Computed values

The (001) facet of calcium tungsten oxide Ca2WO5 (space group C2) (5.4 Å thick) was studied in GGA-PBEsol, where its conduction band minimum below the vacuum level equals 2.1 eV. The (11-20) facet of Al2InNAs2 (space group P3m1) (7.7 Å thick) was studied in TASK, where its conduction band minimum below the vacuum level equals 3.8 eV. The (001) facet of vanadium molybdenum tantalum oxide VMoTaO6 (space group P-421m) (17.1 Å thick) was studied in HSE12 (remark: doubtful), where its conduction band minimum below the vacuum level equals 4.1 eV. The (11-20) facet of RbHS (space group R3m) (10.3 Å thick) was studied in HSE12s, where its conduction band minimum below the vacuum level equals 1.5 eV. Within HSE06 hybrid DFT, the (11-20) surface of GaAl2N2P (space group P3m1) (6.7 Å film) is found to have a conduction band minimum below the vacuum level of 3.6 eV. Within GGA-PBEsol, the (11-20) surface of BaCuBi (space group P-6m2) (9.3 Å film) is found to have a conduction band minimum below the vacuum level of 2.9 eV. The (010) surface of InGaAl3Sb5 (space group Cm) (6.6 Å film) was studied in HSE03, where its conduction band minimum below the vacuum level equals 4.6 eV. Within GGA-PBEsol, the (110) facet of cadmium zinc sulfide CdZnS2 (space group Pna21) (10.3 Å thick) is found to have a conduction band minimum below the vacuum level of 4.2 eV. Within r2SCAN meta-GGA, the (11-20) facet of potassium thallium chloride KTlCl2 (space group R3m) (6.5 Å thick) is found to have a conduction band minimum below the vacuum level of 1.7 eV. Within HSE06 hybrid DFT, the (010) facet of SnMgPAs (space group Cc) (8.5 Å thick) is found to have a conduction band minimum below the vacuum level of 4.1 eV. Within TASK, the (110) surface of AgAlO2 (space group I-42d) (5.2 Å film) is found to have a conduction band minimum below the vacuum level of 2.9 eV. Within vdW-DF3-opt2, a sheet of GeTe is found to have a conduction band minimum below the vacuum level of 3.8 eV. Within HSE06 hybrid DFT, the (010) facet of AlCa2GeAs (space group P21/m) (4.2 Å thick) is found to have a conduction band minimum below the vacuum level of 2.8 eV. Within vdW-DF2, the (100) facet of copper indium aluminum selenide Cu2InAlSe4 (space group I-42m) (11.3 Å thick) is found to have a conduction band minimum below the vacuum level of 4.5 eV. Within MS-PBEl, the (11-20) surface of YbAl2Si2 (space group P-3m1) (4.1 Å film) (remark: 4f levels left out) is found to have a conduction band minimum below the vacuum level of 3.7 eV. The (11-20) surface of In3GaAsSb3 (space group R3m) (8.9 Å film) was studied in GGA-PBEsol, where its conduction band minimum below the vacuum level equals 3.9 eV. Within TASK, the (101) surface of Cs2SCl4Br2 (space group I4/mmm) (11.9 Å film) is found to have a conduction band minimum below the vacuum level of 3.5 eV. Within r²SCAN+D3(BJ), the (010) facet of Ga2In3As3Sb2 (space group Imm2) (4.3 Å thick) is found to have a conduction band minimum below the vacuum level of 4.1 eV. The (010) facet of thallium iodide TlI3 (space group Pnma) (15.5 Å thick) was studied in GGA-PBEsol, where its conduction band minimum below the vacuum level equals 4.5 eV. Within HSE06 hybrid DFT, the (100) facet of potassium sodium iodide K2NaI3 (space group Immm) (7.2 Å thick) is found to have a conduction band minimum below the vacuum level of 1.9 eV. The (010) surface of LaCO (space group C2/m) (4.0 Å film) was studied in HSE06+D3(BJ), where its conduction band minimum below the vacuum level equals 1.1 eV. Within HLE17, the (11-20) facet of cesium rubidium platinum carbide CsRbPtC2 (space group P3m1) (11.0 Å thick) is found to have a conduction band minimum below the vacuum level of 1.4 eV. Within GGA-PBEsol, the (100) facet of magnesium cadmium zinc telluride MgCdZn3Te5 (space group Imm2) (8.8 Å thick) is found to have a conduction band minimum below the vacuum level of 3.5 eV. Within vdW-DF3-opt2, the (010) facet of cesium tin mercury telluride Cs2SnHg2Te4 (space group C2/m) (9.4 Å thick) is found to have a conduction band minimum below the vacuum level of 3.3 eV.